## yttrium scandium indium nitride Y₂Sc₃InN₆ (Cm)
DFT (LDA) results
remark: doubtful: it includes the strain energy of another functional's geometry
energy relative to the composition-weighted average of Sc₅InN₆ and Y₅InN₆ in their C2/m forms: 40.52 meV/atom